{"compound": "amorphous InGaZnO_x (In/Ga/Zn molar ratio 3/1/1)", "system": "pristine structure", "method": "HSE06 on r2SCAN geometries", "remark": "such values missed their lab check, which had only other elements; a learned potential made the glass", "mean absolute ¹¹⁵In quadrupolar coupling constant C_Q averaged over 8 quenched samples [MHz]": 212, "minimum over 8 quenched structures of the average absolute quadrupolar coupling C_Q for ¹¹⁵In [MHz]": 197, "average magnitude of the ¹¹⁵In quadrupole coupling constant C_Q, highest of 8 melt-quenched structures [MHz]": 225, "1σ sample-to-sample spread in the mean absolute ¹¹⁵In quadrupolar coupling constant C_Q across 8 quenched samples [MHz]": 9}
{"compound": "amorphous InGaZnO_x (In/Ga/Zn molar ratio 1/4/1)", "system": "12 In atoms, defect-free, melt-quenched sample 3", "method": "r2SCAN with semicore states", "remark": "such values missed their lab check, which had only other elements; a learned potential made the glass", "¹¹⁵In C_Q magnitude averaged over all sites [MHz]": 225, "average magnitude of C_Q(¹¹⁵In) for the 8 In atoms bonded to 5 O [MHz]": 266, "average magnitude of C_Q(¹¹⁵In) for the 4 In atoms bonded to 6 O [MHz]": 142}